With r2SCAN+rVV10, we obtain for the HF-exposed hydroxylated wurtzite ZnO(0001) surface (initially 5.6 bridging OH per nm², 5.5 HF per nm² adsorbed) (1.08 nm^2 surface supercell) (remark: a rebuilt layer, which a real surface needn't reach; from a provisional projection; the polar slab has an unscreened field) an average F–Zn ICOHP of added F bonded to 1 Zn of -1.82 eV and an average covalent bond order ICOBI between F and Zn for newly added F bonded to 1 Zn of 0.21. With r2SCAN+rVV10, we obtain for rearranged OH-terminated amorphous InGaZnO$_4$ after adsorption of 6.9 HF/nm² (1.16 nm^2 surface supercell) (remark: a rebuilt layer, which a real surface needn't reach; from a provisional projection; one patch of a glass that a learned potential made) an average F–Zn ICOHP of added F bonded to 1 Zn of -1.50 eV and an average covalent bond order ICOBI between F and Zn for newly added F bonded to 1 Zn of 0.16.